Simulation summary

Compound & Symmetry & Functional & Result \\
\hline
monoclinic VTe$_{2}$ & - & r²SCAN+D3(BJ) & mean interatomic distance between tellurium and its 3 nearest neighbouring atoms 2.683 Å \\
Sc8Se6Te3S3 & P2/m & HSE06+D3 & mean interatomic distance between tellurium and its 3 nearest neighbouring atoms 2.846 Å; mean interatomic distance between sulfur and its 3 nearest neighbouring atoms 2.591 Å \\
Hf2PtS2Te4 & Cm & r²SCAN+D3(BJ) & mean interatomic distance between tellurium and its 3 nearest neighbouring atoms 2.823 Å \\
NbSn$_{2}$Te$_{4}$Se$_{2}$ & C2/m & r²SCAN+D3(BJ) & mean interatomic distance between tellurium and its 3 nearest neighbouring atoms 2.901 Å \\